{"formula": "LiCa₆Ni₃O₁₂", "sg": "R3̄", "xc": "r2SCAN meta-GGA", "bulk modulus [GPa]": 131}
{"formula": "K₈Os₃Nb₅O₂₄", "sg": "Pm3̄m", "xc": "r2SCAN meta-GGA", "gain of the lowest order found, collinear or not, over the try's own [meV per magnetic atom]": 38.5, "gain of a non-collinear order with the crystal held [meV per magnetic atom]": 22.8, "angle between the nearest spins that lie on no one line [°]": 120, "gain of a non-collinear order over the lowest collinear one [meV per magnetic atom]": 21.9, "gain of a non-coplanar order over the lowest flat or collinear one [meV per magnetic atom]": 0.0, "lead of the lowest order, collinear or not, over parallel spins [meV per magnetic atom]": 164}
{"formula": "LiAlB₄C₄", "sg": "P6₃mc", "xc": "r2SCAN meta-GGA", "shear modulus [GPa]": 107, "Young's modulus [GPa]": 264}
{"formula": "ThFe₂GeC", "sg": "P4mm", "xc": "r2SCAN meta-GGA", "formation energy [eV per atom]": -0.1}
{"formula": "Cu3WO6", "sg": "Pa-3", "xc": "r²SCAN+U", "lead of the lowest order, collinear or not, over parallel spins [meV per magnetic atom]": 22}
{"formula": "Be3SbP4", "sg": "P21/m", "xc": "r²SCAN+rVV10", "volume [Å³ per atom]": 17}
{"formula": "Li₂Ni₅MnO₈", "sg": "Immm", "xc": "r²SCAN+U", "net magnetic moment [μB per atom]": 0.1}
{"formula": "SrCrCoPdP₃", "sg": "Pnma", "xc": "r2SCAN meta-GGA", "net magnetic moment [μB per atom]": 0.0}
{"formula": "MgNi₂Bi", "sg": "P3", "xc": "r²SCAN+rVV10", "density [g/cm³]": 8.40, "energy above competing phases [meV/atom]": 75, "cohesive energy [eV/atom]": 3.63, "states at Fermi level [per eV per atom]": 0.60}
{"formula": "SrV₂O₅", "sg": "C2/c", "xc": "r²SCAN+U", "remark": "the magnetic order is undecided", "largest atomic moment [μB]": 1.42, "magnetisation [T]": 0.21, "lead of parallel spins over the best other order [meV per magnetic atom]": 0.0}
{"formula": "HfRu₂Se₆", "sg": "P6₃/mcm", "xc": "r²SCAN+rVV10", "calculated band gap [eV]": 0.0}
{"formula": "Ti3NbP5", "sg": "P3m1", "xc": "r²SCAN+rVV10", "formation energy [eV per atom]": -1.1}
{"formula": "K₂Ba₂Fe₃Ru₅As₄P₄", "sg": "P1", "xc": "r2SCAN meta-GGA", "density [g/cm³]": 5.81, "energy above competing phases [meV/atom]": 38, "cohesive energy [eV/atom]": 4.53, "states at Fermi level [per eV per atom]": 0.31}
{"formula": "LaAlSiS5", "sg": "P31", "xc": "r²SCAN+rVV10", "net magnetic moment [μB per atom]": 0.0}
{"formula": "IrTaNbO7", "sg": "Pna21", "xc": "r²SCAN+rVV10", "largest atomic moment [μB]": 0.31, "magnetisation [T]": 0.00, "lead of parallel spins over the best other order [meV per magnetic atom]": -28}
{"formula": "Be₂GeO₄(110) surface", "sg": "I4̄2d", "xc": "r2SCAN meta-GGA", "ionization potential [eV]": 8.8}